lithium metagermanate (space group Imm2, orthorhombic) | GGA-PBEsol | mean electron mass 0.47 m_e